Computed values

We ran PBEsol on AlI3P3Pt4Tl (space group P3m1) and found that its electronic DOS in a window of about ±0.4 eV centered on the Fermi energy is 0.437 states/eV per atom.
When a neutral As-on-Ga antisite (site 4 of 4) in Ga4AsSb3 (space group P3m1) (32-atom cell) is calculated with PBE, the electronic DOS in a window of about ±0.4 eV centered on the Fermi energy is 0.097 states/eV per atom.
When AlGa5N4P2 (space group P3m1) is calculated with PW91, the electronic DOS in a window of about ±0.4 eV centered on the Fermi energy is 0.066 states/eV per atom.
When Ge3Si2Sn (space group P3m1) is calculated with WC, the electronic DOS in a window of about ±0.4 eV centered on the Fermi energy is 0.087 states/eV per atom.
We ran r2SCAN on a neutral S-on-Ni antisite (4-fold site) in Ni3S4 (space group I41/amd) (28-atom cell) and found that its electronic DOS in a window of about ±0.4 eV centered on the Fermi energy is 0.480 states/eV per atom.
We ran rev-vdW-DF2 on Ga at the Pt position in Pt3Se5Te (space group P31m) (substitution level 1/9) and found that its electronic DOS in a window of about ±0.4 eV centered on the Fermi energy is 0.318 states/eV per atom.
We ran r2SCAN on a neutral missing Ge atom (next to 2 Ge and 2 Sn) in ordered Sn0.25Ge0.75 (space group P-4m2) (simulation box of 32 atoms) and found that its electronic DOS in a window of about ±0.4 eV centered on the Fermi energy is 0.221 states/eV per atom.
When a neutral Ga antisite on the Te site in CaGa2GeTe (space group P63mc) (simulation box of 30 atoms) is calculated with PBE, the electronic DOS in a window of about ±0.4 eV centered on the Fermi energy is 0.247 states/eV per atom.